First-principles data

K2CdSnS4 (C2), (100) surface, 17.7 Å film | mBEEF | VBM depth below vacuum 6.14 eV